Calculated properties

At the PET-OMAD-S (machine-learned potential) level, a neutral Ga interstitial in Mg6In2Ga (space group P-62m) (27-atom cell, from the pure elements) shows an E_form of 1.43 eV.